First-principles data

DFT (r2SCAN) gives an O atom (bonded to 2 In and 1 Ga at 1.82 to 2.17 Å) in amorphous In-Ga-Zn oxide (In:Ga:Zn = 2:1:1) (defect-free, quenched sample 7) (remark: such values missed their lab check; a learned potential made the glass) a C_Q (e²qQ/h) of ¹⁷O of 4.86 MHz and an electric-field-gradient (EFG) asymmetry η of 0.77. DFT (r2SCAN) gives an O atom (of a hydroxyl; neighbours In at 2.23 Å (which has 6 O), In at 2.25 Å (6 O), In at 2.36 Å (6 O); H at 0.989 Å; 0.99 Å from the defect) at interstitial H (charge +1; as a hydroxyl; nearest metals In at 2.6 Å, In at 2.7 Å, In at 2.8 Å, In at 2.9 Å and In at 3.0 Å) in non-crystalline In-Ga oxide of metal composition In:Ga = 3:1 (remark: such values missed their lab check; a learned potential made the glass; includes a lasting rearrangement of the glass) a C_Q (e²qQ/h) of ¹⁷O of -5.34 MHz and an electric-field-gradient (EFG) asymmetry η of 0.23. r2SCAN with semicore states gives an O atom (bonded to 1 In, 1 Ga and 2 Zn at 1.91 to 2.29 Å) in melt-quenched amorphous InGaZnO4 (quench rate 270 K/ps) (quenched, defect-free, sample ID 8) (remark: such values missed their lab check; a learned potential made the glass) a C_Q (e²qQ/h) of ¹⁷O of -4.33 MHz. LAK on r2SCAN geometries gives an O atom (bonded to 1 In, 1 Ga and 2 Zn; 3.77 Å from the defect) at interstitial H (charge +1; as a hydroxyl; nearest metals Zn at 2.3 Å, Zn at 2.4 Å, Zn at 2.4 Å, In at 2.5 Å and Ga at 3.0 Å) in a-InGaZnO (In:Ga:Zn = 4:2:3) (remark: such values missed their lab check; a learned potential made the glass) a C_Q (e²qQ/h) of ¹⁷O of -2.17 MHz. LAK on r2SCAN geometries predicts that an O atom (bonded to 2 Ga and 1 Zn; 3.17 Å from the defect) at an O vacancy holding one H (charge -1; as H on metal; the missing O was bonded to 1 In and 2 Zn; nearest metals Zn at 1.9 Å, Zn at 2.3 Å, Zn at 2.9 Å, In at 2.9 Å and Zn at 3.3 Å) in amorphous In-Ga-Zn oxide (In:Ga:Zn = 1:1:2) (remark: such values missed their lab check; a learned potential made the glass; it may ionize in a larger cell; metals trap two of the electrons, and in HSE06 such forms are almost never as stable as charge +1; includes a lasting rearrangement of the glass) has a C_Q (e²qQ/h) of ¹⁷O of 4.01 MHz. HSE06 on r2SCAN geometries predicts that an O atom (bonded to 3 Ga; 3.84 Å from the defect) at an O vacancy (charge 0; the missing O was bonded to 2 Ga and 2 Zn; nearest metals Ga at 1.5 Å, Ga at 1.7 Å, Zn at 2.5 Å, Zn at 2.6 Å and Ga at 3.3 Å) in non-crystalline Ga-Zn oxide of metal composition Ga:Zn = 5:1 (remark: such values missed their lab check; a learned potential made the glass) has a C_Q (e²qQ/h) of ¹⁷O of -5.83 MHz. LAK on r2SCAN geometries gives an O atom (bonded to 4 Zn at 1.93 to 2.02 Å) in non-crystalline In-Zn oxide of metal composition In:Zn = 1:5 (quenched, defect-free, sample ID 1) (remark: such values missed their lab check; a learned potential made the glass) a C_Q (e²qQ/h) of ¹⁷O of 1.95 MHz. HSE06 on r2SCAN geometries gives an O atom (bonded to 2 In and 2 Zn at 2.01 to 2.32 Å) in a-InGaZnO (In:Ga:Zn = 5:1:6) (quenched, defect-free, sample ID 2) (remark: such values missed their lab check; a learned potential made the glass) a C_Q (e²qQ/h) of ¹⁷O of 2.03 MHz. DFT (r2SCAN) gives an O atom (bonded to 3 Zn at 1.84 to 1.94 Å) in amorphous Ga-Zn oxide (Ga:Zn = 1:1) (defect-free, quenched sample 1) (remark: such values missed their lab check; a learned potential made the glass) a C_Q (e²qQ/h) of ¹⁷O of 4.12 MHz and an electric-field-gradient (EFG) asymmetry η of 0.69. HSE06 on r2SCAN geometries predicts that an O atom (bonded to 1 In, 2 Ga and 1 Zn at 1.94 to 2.28 Å) in amorphous In-Ga-Zn oxide (In:Ga:Zn = 1:4:1) (defect-free, quenched sample 2) (remark: such values missed their lab check; a learned potential made the glass) has a C_Q (e²qQ/h) of ¹⁷O of 2.25 MHz. DFT (r2SCAN) predicts that an O atom (bonded to 1 In, 1 Ga and 2 Zn at 1.86 to 2.17 Å) in a-InGaZnO (In:Ga:Zn = 3:1:2) (quenched, defect-free, sample ID 6) (remark: such values missed their lab check; a learned potential made the glass) has a C_Q (e²qQ/h) of ¹⁷O of -4.57 MHz and an electric-field-gradient (EFG) asymmetry η of 0.39. HSE06 on r2SCAN geometries predicts that an O atom (bonded to 2 In and 1 Zn; 2.12 Å from the defect) at interstitial H (charge +1; as a hydroxyl; nearest metals Ga at 2.5 Å, Zn at 2.6 Å, In at 2.8 Å, In at 2.8 Å and In at 3.0 Å) in a-InGaZnO (In:Ga:Zn = 2:2:1) (remark: such values missed their lab check; a learned potential made the glass) has a C_Q (e²qQ/h) of ¹⁷O of 4.72 MHz. DFT (r2SCAN) gives an O atom (bonded to 2 Ga and 1 Zn; 3.42 Å from the defect) at an O vacancy (charge 0; the missing O was bonded to 1 Ga and 3 Zn; nearest metals Zn at 1.5 Å, Zn at 1.6 Å, Zn at 1.9 Å, Ga at 2.6 Å and Zn at 3.1 Å) in a-InGaZnO (In:Ga:Zn = 1:3:6) (remark: such values missed their lab check; a learned potential made the glass; includes a lasting rearrangement of the glass) a C_Q (e²qQ/h) of ¹⁷O of -4.52 MHz and an electric-field-gradient (EFG) asymmetry η of 0.74. HSE06 on r2SCAN geometries predicts that an O atom (bonded to 1 In and 2 Ga at 1.85 to 2.12 Å) in a-InGaZnO (In:Ga:Zn = 3:1:1) (quenched, defect-free, sample ID 3) (remark: such values missed their lab check; a learned potential made the glass) has a C_Q (e²qQ/h) of ¹⁷O of 5.27 MHz. HSE06 on r2SCAN geometries predicts that an O atom (of a hydroxyl; neighbours Ga at 1.93 Å (which has 5 O), Ga at 1.96 Å (5 O); H at 0.981 Å; 0.98 Å from the defect) at interstitial H (charge -1; as a hydroxyl; nearest metals Ga at 2.4 Å, Ga at 2.5 Å, Ga at 2.5 Å, Ga at 2.6 Å and Ga at 2.7 Å) in non-crystalline Ga2O3 (remark: such values missed their lab check; a learned potential made the glass; metals trap two of the electrons, and in HSE06 such forms are almost never as stable as charge +1; includes a lasting rearrangement of the glass) has a C_Q (e²qQ/h) of ¹⁷O of 4.66 MHz and an electric-field-gradient (EFG) asymmetry η of 0.58. DFT (r2SCAN) gives an O atom (bonded to 2 In and 1 Zn; 3.49 Å from the defect) at interstitial H (charge -1; as a hydroxyl; nearest metals In at 2.6 Å, In at 2.7 Å, In at 2.7 Å, Zn at 2.9 Å and Zn at 3.1 Å) in amorphous In-Zn oxide (In:Zn = 1:1) (remark: such values missed their lab check; a learned potential made the glass; metals trap two of the electrons, and in HSE06 such forms are almost never as stable as charge +1; includes a lasting rearrangement of the glass; the sign means little, as η is near 1) a C_Q (e²qQ/h) of ¹⁷O of -5.87 MHz and an electric-field-gradient (EFG) asymmetry η of 0.90. DFT (r2SCAN) gives an O atom (bonded to 2 In, 1 Ga and 1 Zn; 3.46 Å from the defect) at interstitial H (charge -1; as a hydroxyl; nearest metals Zn at 2.4 Å, Zn at 2.5 Å, In at 2.5 Å, In at 2.9 Å and In at 3.3 Å) in a-InGaZnO (In:Ga:Zn = 5:1:3) (remark: such values missed their lab check; a learned potential made the glass; it may ionize in a larger cell; metals trap two of the electrons, and in HSE06 such forms are almost never as stable as charge +1; includes a lasting rearrangement of the glass) a C_Q (e²qQ/h) of ¹⁷O of 2.38 MHz and an electric-field-gradient (EFG) asymmetry η of 0.56. r2SCAN with semicore states predicts that an O atom (bonded to 2 In and 1 Zn at 1.89 to 2.08 Å) in non-crystalline In-Zn oxide of metal composition In:Zn = 5:1 (quenched, defect-free, sample ID 2) (remark: such values missed their lab check; a learned potential made the glass) has a C_Q (e²qQ/h) of ¹⁷O of -4.99 MHz. LAK on r2SCAN geometries predicts that an O atom (bonded to 1 In and 2 Ga; 2.72 Å from the defect) at an O vacancy holding one H (charge +1; as H on metal; the missing O was bonded to 1 In and 2 Ga; nearest metals Ga at 1.8 Å, Ga at 2.2 Å, In at 2.5 Å, Ga at 2.8 Å and In at 3.6 Å) in non-crystalline In-Ga oxide of metal composition In:Ga = 1:1 (remark: such values missed their lab check; a learned potential made the glass) has a C_Q (e²qQ/h) of ¹⁷O of 4.52 MHz. LAK on r2SCAN geometries predicts that an O atom (bonded to 2 In and 1 Ga; 3.67 Å from the defect) at an O vacancy (charge +2; the missing O was bonded to 1 In and 2 Ga; nearest metals Ga at 2.1 Å, In at 2.4 Å, Ga at 2.6 Å, In at 3.3 Å and In at 3.3 Å) in non-crystalline In-Ga oxide of metal composition In:Ga = 2:1 (remark: such values missed their lab check; a learned potential made the glass) has a C_Q (e²qQ/h) of ¹⁷O of 3.90 MHz. r2SCAN with semicore states gives an O atom (bonded to 3 Ga at 1.83 to 2.01 Å) in non-crystalline In-Ga oxide of metal composition In:Ga = 1:2 (quenched, defect-free, sample ID 2) (remark: such values missed their lab check; a learned potential made the glass) a C_Q (e²qQ/h) of ¹⁷O of 5.09 MHz. DFT (r2SCAN) predicts that an O atom (bonded to 3 In and 1 Zn at 1.94 to 2.24 Å) in amorphous In-Zn oxide (In:Zn = 2:1) (defect-free, quenched sample 2) (remark: such values missed their lab check; a learned potential made the glass) has a C_Q (e²qQ/h) of ¹⁷O of -1.70 MHz and an electric-field-gradient (EFG) asymmetry η of 0.60. HSE06 on r2SCAN geometries predicts that an O atom (bonded to 3 Zn; 3.01 Å from the defect) at an O vacancy holding two H (charge 0; as two H on metals; the missing O was bonded to 4 Zn; nearest metals Zn at 1.9 Å, Zn at 2.0 Å, Zn at 2.1 Å, Zn at 2.1 Å and Zn at 3.7 Å) in a-InGaZnO (In:Ga:Zn = 1:1:4) (remark: such values missed their lab check; a learned potential made the glass; includes a lasting rearrangement of the glass) has a C_Q (e²qQ/h) of ¹⁷O of -3.56 MHz. DFT (r2SCAN) gives an O atom (bonded to 1 Ga and 2 Zn; to 1 In, 1 Ga and 2 Zn without the defect; 2.63 Å from the defect) at interstitial H (charge +1; as a hydroxyl; nearest metals Ga at 2.5 Å, In at 2.7 Å, Zn at 2.7 Å, In at 2.9 Å and Ga at 2.9 Å) in a-InGaZnO (In:Ga:Zn = 1:2:1) (remark: such values missed their lab check; a learned potential made the glass; the sign means little, as η is near 1) a C_Q (e²qQ/h) of ¹⁷O of 2.50 MHz and an electric-field-gradient (EFG) asymmetry η of 0.95. DFT (r2SCAN) gives an O atom (bonded to 2 In and 2 Zn; 3.63 Å from the defect) at interstitial H (charge -1; as a hydroxyl; nearest metals Zn at 2.2 Å, Zn at 2.4 Å, Zn at 2.4 Å, Zn at 2.4 Å and Zn at 2.4 Å) in non-crystalline In-Zn oxide of metal composition In:Zn = 1:3 (remark: such values missed their lab check; a learned potential made the glass; it may ionize in a larger cell; metals trap two of the electrons, and in HSE06 such forms are almost never as stable as charge +1) a C_Q (e²qQ/h) of ¹⁷O of -1.54 MHz and an electric-field-gradient (EFG) asymmetry η of 0.52. LAK on r2SCAN geometries gives an O atom (bonded to 4 In; 3.96 Å from the defect) at interstitial H (charge +1; as a hydroxyl; nearest metals In at 2.6 Å, In at 2.6 Å, In at 2.7 Å, In at 3.1 Å and In at 3.3 Å) in non-crystalline In2O3 (remark: such values missed their lab check; a learned potential made the glass) a C_Q (e²qQ/h) of ¹⁷O of 2.21 MHz. LAK on r2SCAN geometries predicts that an O atom (bonded to 2 In and 2 Zn; to 2 In, 1 Ga and 1 Zn without the defect; 2.95 Å from the defect) at an O vacancy (charge +2; the missing O was bonded to 3 In and 1 Zn; nearest metals In at 2.4 Å, In at 2.6 Å, Zn at 2.6 Å, In at 2.7 Å and In at 3.3 Å) in a-InGaZnO (In:Ga:Zn = 4:1:1) (remark: such values missed their lab check; a learned potential made the glass) has a C_Q (e²qQ/h) of ¹⁷O of 3.38 MHz.